DFT results

1. IrNb9Se20 (P-1): r²SCAN+rVV10 density ρ 6.54 g cm⁻³, ΔE vs. competing phases 66 meV/atom, cohesive energy E_c 4.98 eV atom⁻¹, DOS at E_F 0.34 per eV per atom
2. rhombohedral Ni₈Zn₇AgO₁₆ (#166): r²SCAN+U density ρ 6.98 g cm⁻³, ΔE vs. competing phases 84 meV/atom, DOS at E_F 0.06 per eV per atom
3. CaCu6As2 (P4/mmm): r2SCAN density ρ 6.94 g cm⁻³, cohesive energy E_c 3.75 eV atom⁻¹, DOS at E_F 0.285 per eV per atom
4. CaMn2F6 (P42/mnm): r²SCAN+U density ρ 3.47 g cm⁻³, ΔE vs. competing phases 32 meV/atom
5. SrCaO2 (P4/mmm): r2SCAN density ρ 4.25 g cm⁻³, ΔE vs. competing phases 54 meV/atom, cohesive energy E_c 5.43 eV atom⁻¹
6. tetragonal CuRe₂Ti₃ (#123): r2SCAN density ρ 10.77 g cm⁻³, ΔE vs. competing phases 25 meV/atom, DOS at E_F 0.86 per eV per atom
7. cubic BiLa₃O (#221): r²SCAN+rVV10 density ρ 8.27 g cm⁻³, ΔE vs. competing phases 101 meV/atom, cohesive energy E_c 5.31 eV atom⁻¹, DOS at E_F 1.01 per eV per atom
8. LiTaN2 (R-3m): r2SCAN density ρ 8.61 g cm⁻³, cohesive energy E_c 6.01 eV atom⁻¹